Simulation summary

MACE-MPA-0 (machine-learned potential) predicts that NaBHfO4 (space group I-4) has an incompressibility of 51 GPa. r2SCAN gives Mn2Ge (space group P6_3/mmc, No. 194) (+3% shear, axes [0001] and [11-20]) an average nearest-neighbor distance of 2.515 angstrom, a shortest center-to-vertex distance in the Ge coordination polyhedron of 2.451 angstrom and a distance from Ge to its farthest first-shell neighbor of 2.815 angstrom.